First-principles data

SnGeSi₂O₈ (Cmm2)
functional: PBE
hole effective mass m_h* harmonically averaged over directions: 1.513 mₑ

AlGaZnO₄ (Imma), (001) biaxial strain, ε = -1.2%
functional: PBE+D3(BJ)
hole effective mass m_h* harmonically averaged over directions: 1.654 mₑ

SnZrPb₂O₆ (P4/mmm)
functional: revPBE
remark: doubtful
hole effective mass m_h* harmonically averaged over directions: 1.721 mₑ

Sb₄Se₃Te₃ (Pm)
functional: PBE+D3(BJ)
remark: doubtful: the gap is so narrow that the bands may be inverted
hole effective mass m_h* harmonically averaged over directions: 0.535 mₑ

Te₃MoO₁₂ (P4/m)
functional: r2SCAN
remark: doubtful
hole effective mass m_h* harmonically averaged over directions: 1.572 mₑ

anatase-type ZrO₂ (I4₁/amd), (110) biaxial strain, ε = -3%
functional: LDA
remark: doubtful
hole effective mass m_h* harmonically averaged over directions: 1.028 mₑ

Pb₇S₄Se₃ (R3̄m), +2.25% uniaxial deformation along [0001]
functional: PBE
hole effective mass m_h* harmonically averaged over directions: 0.145 mₑ
total energy per atom referenced to zero strain: 2.223 meV atom⁻¹
longitudinal stress in uniaxial tension (+) or compression (−): 1.160 GPa

In₂Ba₃O₆ (I4/mmm), (100) biaxial strain, ε = -0.8%
functional: PBEsol
remark: doubtful
hole effective mass m_h* harmonically averaged over directions: 0.923 mₑ

CaHfTa2O8 (P2), -0.8% uniaxial strain along [001]
functional: PBE
remark: doubtful
hole effective mass m_h* harmonically averaged over directions: 2.446 mₑ

GeSiO₄ (Imm2)
functional: PBE
remark: doubtful
hole effective mass m_h* harmonically averaged over directions: 2.215 mₑ

InScYN₃ (P3m1), [112̄0], [0001] shear strain component = +2.4%
functional: AM05
remark: doubtful
hole effective mass m_h* harmonically averaged over directions: 0.512 mₑ

Ge₂COS (Cc)
functional: PBEsol
hole effective mass m_h* harmonically averaged over directions: 1.602 mₑ

HfZr2SiO8 (Cm)
functional: PBEsol
remark: doubtful
hole effective mass m_h* harmonically averaged over directions: 5.621 mₑ

Y3NbO7 (Cmmm), at 10 GPa
functional: GLLB-SC
hole effective mass m_h* harmonically averaged over directions: 1.586 mₑ

InSc₅N₆ (Cmmm)
functional: LAK
remark: doubtful
hole effective mass m_h* harmonically averaged over directions: 0.543 mₑ

4H-ZnS (P6₃mc)
functional: LDA
hole effective mass m_h* harmonically averaged over directions: 0.399 mₑ
measured: ZnS (phase not stated): hole mass = 0.59 m_e